V2Ni3B2 (Cmmm) / r2SCAN / resistivity times mean free path along worst axis: 21.7 ×10⁻¹⁶ Ω m²
V5Ni7 (C2/m) / r2SCAN / mean Bader basin volume (V): 9.9 Å³ / mean Bader basin volume (Ni): 12.5 Å³
Li3PmBi2S6 (C2/m) / r²SCAN shifted to the HSE06 gap / refractive index at 589 nm (perpendicular to the ab plane): 2.94 / refractive index at 589 nm (along a): 3.11 / refractive index at 589 nm (along b): 3.13
Ta3V (Cmcm) / r2SCAN / mean Bader basin volume (Ta): 18.6 Å³ / mean Bader basin volume (V): 13.0 Å³
Fe14RhIr (P4/mmm) / r2SCAN / electrons per atom (filled shells, Fe 3d): 6.7 / band centre from the Fermi level (filled shells, Fe 3d): -2.43 eV / electrons per atom (filled shells, Rh 4d): 8.4 / band centre from the Fermi level (filled shells, Rh 4d): -3.09 eV / electrons per atom (filled shells, Ir 5d): 8.1 / band centre from the Fermi level (filled shells, Ir 5d): -3.33 eV
Ti2TaMo2 (R-3m) / r2SCAN (remark: metallic, and in good metals electrons carry most of the heat) / electronic thermal conductivity by Wiedemann Franz at 300 K: 16 W/(m K) / bulk over shear modulus: 2.82 / longitudinal sound speed: 5.35 km/s / transverse sound speed: 2.63 km/s / mean sound speed: 2.95 km/s / Debye temperature: 346 K / minimum lattice thermal conductivity: 0.91 W/(m K)
La2N (P-3m1) / r²SCAN+rVV10 / resistivity times mean free path along worst axis: 34.2 ×10⁻¹⁶ Ω m²
Sr3LaY3Te8 (R-3m) / r²SCAN+rVV10 / reflectance (450 nm): 29 % / reflectance (550 nm): 22 % / reflectance (633 nm): 18 % / reflectance (650 nm): 17 %
Ag3GeBr2F6 (C2/m) / r2SCAN / volume: 16.8 Å³ per atom
NiRh2Pt6 (C2/m) / r2SCAN / site moments (Ni): 1.11 μB / site moments (Rh): 0.85 μB
PbTe3 (I4/mmm) / r²SCAN+rVV10 / plasma frequency: 7.67 eV / rms Fermi velocity: 13.9 ×10⁵ m/s / resistivity times mean free path: 11.9 ×10⁻¹⁶ Ω m² / lowest plasma frequency: 7.40 eV / highest plasma frequency: 8.19 eV / resistivity times mean free path along best axis: 9.58 ×10⁻¹⁶ Ω m²
ordered Rb0.5Na0.5FeCl4 (C2/m) / r²SCAN+U+rVV10 / nearest neighbours (Fe–Cl): 2.19 Å / nearest neighbours (Na–Cl): 2.72 Å / nearest neighbours (Rb–Cl): 3.28 Å
NaFeInF6 (P42nm) / r²SCAN+U / electrons per atom (filled shells, Fe 3d): 6.1 / band centre from the valence band top (filled shells, Fe 3d): -3.26 eV / electrons per atom (filled shells, In 5s): 0.4 / band centre from the valence band top (filled shells, In 5s): -7.65 eV / electrons per atom (filled shells, In 5p): 0.5 / band centre from the valence band top (filled shells, In 5p): -6.00 eV
Gd4N2SeS2 (C2/m) / r2SCAN / electrons per atom (filled shells, Se 4p): 4.6 / band centre from the valence band top (filled shells, Se 4p): -2.62 eV / electrons per atom (filled shells, S 3p): 4.8 / band centre from the valence band top (filled shells, S 3p): -2.31 eV
La3Pd2Cu4 (C2/m) / r2SCAN / interband ε2 (0.5 eV): 43 / interband ε2 (0.75 eV): 42 / interband ε2 (1 eV): 38 / interband ε2 (1.25 eV): 29 / interband ε2 (1.5 eV): 18 / interband ε2 (2 eV): 9.2
Ba3PuNb2O9 (P-3m1) / r2SCAN / net moment: 0.00 μB per atom